{"compound": "Co2Si", "space_group": "Pnma", "system": "randomly placed Si atoms on Co sites, 6.2 per 100 lattice sites, or 9% of the Co sites, begun with parallel moments", "method": "r2SCAN on PBEsol geometries", "remark": "any ferromagnetism of this host is weak, and may not be real; this functional tends to overestimate metals' moments", "mean size of an atom's magnetic moment [μB]": 0.36, "largest size of an atom's magnetic moment [μB]": 1.16}